DFT results

the gas-phase dissociative ionization e⁻ + RuOF3 → RuF3 + O⁺ + 2 e⁻ by B2GP-PLYP-D3(BJ)//ωB97X-D3(BJ) (remark: not checked against measurements) → thermochemical threshold energy at 0 K 17.91 eV
gas-phase ion-pair formation e⁻ + GeH2(iPr) → GeH2⁻ + iPr⁺ + e⁻ by PBE0-D3(BJ)//ωB97X-D3(BJ) (remark: not checked against measurements) → thermochemical threshold energy at 0 K 8.10 eV
gas-phase dissociative electron attachment e⁻ + Y(MeCp)2 → Y(MeCp) + MeCp⁻ by r2SCAN-D4//ωB97X-D3(BJ) (remark: not checked against measurements; a ground state's spin is unsure) → thermochemical threshold energy at 0 K 2.83 eV
the gas-phase ion-pair formation e⁻ + iBu → CH3CH(CH)CH3⁺ (rearranged) + H⁻ + e⁻, parent molecule: isobutyl radical by ωB97M-V//ωB97X-D3(BJ) (remark: not checked against measurements) → thermochemical threshold energy at 0 K 9.35 eV